Computed values

With DFT (PBEsol), we obtain for the band of the Si-H stretch of SiH bonded to Si (one mode per cell) at the reacting site after the step SiH2Cl* → SiH* + HCl(g) (at two bonded surface atoms (Si-SiH2Cl and Si-H)) on H/Si(110) (H-capped everywhere but the reacting site) (computational cell 1.3 nm² in area) (remark: the product may have lower forms) an avg. bond length (stretching bonds) of 1.543 Å.
With r2SCAN+rVV10, we obtain for the band of the Mo-O stretch of O bonded to Mo (one mode per cell) at the reacting site after the step O-H* + MoOCl4 → O-MoOCl3* + HCl on α-cristobalite SiO2(101) with 4.9 single silanols per nm² (1.6 nm² cell) (remark: the product may have lower forms) an avg. bond length (stretching bonds) of 1.652 Å and a bond-projected interatomic force constant in Cartesian coordinates of 55.6 eV/Å².